{"compound": "In2Ga2S5Se", "space_group": "C2", "method": "optB88-vdW", "computed gap between filled and empty levels [eV]": 0.000}